[r2SCAN+rVV10] ZrSe3 (P21/m), (10-1) surface, ending in half a plane of Se over Zr, half a plane of Se and Se, from the bulk band edges: electron affinity = 4.66 eV
[DFT (r2SCAN)] CuBSeS (Cc), (221) surface, ending in Se over CuB2SeS, from the bulk band edges: electron affinity = 3.49 eV
[hybrid DFT (HSE06)] CuMg₂O₃ (C2/m, no. 12), (001) facet, terminated by Mg over O, from the bulk band edges: electron affinity = 1.46 eV
[hybrid DFT (HSE06)] Ba₅Mo₂O₁₀ (Cc, no. 9), (010) facet, terminated by half a plane of Ba₄O₂ over O, from the bulk band edges: electron affinity = 0.48 eV
[hybrid DFT (HSE06)] AlGeP (P3m1), (10-11) surface, ending in Ge over Al, from the bulk band edges: electron affinity = 3.74 eV
[r2SCAN+rVV10] GeTe (Pnma, no. 62), (001) facet, terminated by Ge over 2 Te, from the bulk band edges: electron affinity = 4.11 eV; vs experiment: GeTe (R3m): electron affinity 4.2 eV (2e+20 carriers per cm³, from Al-Al2O3-GeTe junction, tunnelling)
[hybrid DFT (HSE06)] Ba₂Mn(PO₄)₂ (P2₁/c, no. 14), (001) facet, terminated by O over Ba and PO₂, from the bulk band edges: electron affinity = -0.04 eV
[DFT (r2SCAN)] Fe2Se3S (Pm), (110) surface, ending in SeS over 2 Fe, from the bulk band edges: electron affinity = 4.17 eV
[hybrid DFT (HSE06)] Sr₂Sn (Pnma, no. 62), (100) facet, terminated by Sr over Sr, from the bulk band edges: electron affinity = 1.71 eV
[hybrid DFT (HSE06)] ordered Ga₀.₅Al₀.₅F₃ (R3̄, no. 148), (101̄4) facet, terminated by 2 F over GaAlF₂, from the bulk band edges: electron affinity = 4.98 eV
[hybrid DFT (HSE06)] SrSmCuS3 (Pnma), (001) surface, ending in half a plane of Sr over S, from the bulk band edges (remark: 4f levels left out): electron affinity = 0.93 eV
[DFT (r2SCAN)] Ag2ZnP2O7 (P42/mnm), (100) surface, ending in AgO2 over AgP2O2, from the bulk band edges: electron affinity = 4.48 eV
[hybrid DFT (HSE06)] CuBe₂GaSe₄ (I4̄2m, no. 121), (001) facet, terminated by half a plane of Be over 2 Se, from the bulk band edges: electron affinity = 2.88 eV
[r2SCAN+U] Sr₂Co(PO₄)₂ (P2₁/c, no. 14), (100) facet, terminated by O over Sr, from the bulk band edges: electron affinity = 1.70 eV
[r2SCAN+rVV10] BiSiTe₃ (R3̄, no. 148), (101̄7) facet, terminated by Te over Te (out of SiTe), Si (out of SiTe), BiTe and Te, from the bulk band edges: electron affinity = 4.01 eV
[hybrid DFT (HSE06)] YAgW₂O₈ (C2/m, no. 12), (010) facet, terminated by Y over 2 O and W, from the bulk band edges: electron affinity = 1.52 eV
[r2SCAN+rVV10] Mg₂CdZn₂Se₅ (Imm2, no. 44), (100) facet, terminated by Mg₂CdZn₂Se₅ over Mg₂CdZn₂Se₅, from the bulk band edges: electron affinity = 3.96 eV
[DFT (r2SCAN)] half-Heusler DyNiBi, (100) facet, terminated by DyBi over Ni, from the bulk band edges (remark: 4f levels left out): electron affinity = 3.08 eV
[hybrid DFT (HSE06)] Ba₃Sb₂O₆ (P1̄, no. 2), (001) facet, terminated by Ba over Sb, from the bulk band edges: electron affinity = 0.47 eV
[hybrid DFT (HSE06)] Sr₂NbN₃ (C2/c, no. 15), (001) facet, terminated by N over Sr, from the bulk band edges: electron affinity = 1.47 eV
[r2SCAN+U+rVV10] Cs3W2Cl9 (P63/mmc), (10-10) surface, ending in half a plane of CsCl over 2 Cl, CsW, Cl, 2 Cl, Cl, CsW, 2 Cl, CsCl and 2 Cl, from the bulk band edges: electron affinity = 1.59 eV
[DFT (r2SCAN)] CsSb₂F₇ (C2/c, no. 15), (100) facet, terminated by half a plane of Cs over F, from the bulk band edges: electron affinity = 0.26 eV
[DFT (r2SCAN)] Tm2ZnS4 (Pnma), (001) surface, ending in Zn over half a plane of S, S and 4 Tm, from the bulk band edges (remark: 4f levels left out): electron affinity = 3.55 eV
[r2SCAN+U] Mg₃VO₄ (P2/c, no. 13), (121) facet, terminated by Mg₃VO₄ over Mg₃VO₄, from the bulk band edges: electron affinity = -0.19 eV
[hybrid DFT (HSE06)] KNbO₃ (Amm2, no. 38), (100) facet, terminated by half a plane of KO over NbO₂, from the bulk band edges: electron affinity = 2.23 eV
[hybrid DFT (HSE06)] Ca2YW2O8(AsO4) (I41/a), (116) surface, ending in O over O, O and O, from the bulk band edges: electron affinity = 3.11 eV
[hybrid DFT (HSE06)] MgO, (100) facet, terminated by MgO over MgO, from the bulk band edges: electron affinity = -0.44 eV; vs experiment: MgO (Fm-3m): electron affinity 1 eV
[hybrid DFT (HSE06)] CrO2F2 (P21/c), (001) surface, ending in F over O, from the bulk band edges: electron affinity = 5.94 eV
[hybrid DFT (HSE06)] BeGeN₂ (I4̄2d, no. 122), (110) facet, terminated by BeGeN₂ over BeGeN₂, from the bulk band edges: electron affinity = 2.56 eV
[hybrid DFT (HSE06)] CuBS₂ (I4̄2d, no. 122), (103) facet, terminated by Cu over S, from the bulk band edges: electron affinity = 3.17 eV
[hybrid DFT (HSE06)] Ca₃MgTe₄ (Cmmm, no. 65), (010) facet, terminated by Ca₂Te₂ over CaMgTe₂, from the bulk band edges: electron affinity = 2.39 eV
[r2SCAN+rVV10] SbF₅ (C2/c, no. 15), (510) facet, terminated by F (out of 5 F) over 2 F (out of 5 F), 3 F (out of 5 F), 2 Sb, 4 F (out of 5 F) and 5 F, from the bulk band edges: electron affinity = 6.20 eV